Formula; Symmetry; System; Method; Result
Sc4SeS3; Cmmm, #65; interstitial O atom; DFT-r2SCAN; "O–host binding energy for a single guest atom 3.29 eV; volume change on inserting one O atom 15.0 Å³; ΔM_tot of the cell on adding one O atom 0.00 μ_B"
Mn6Fe7; Cm; -; DFT-r2SCAN; V/N 13 Å3/atom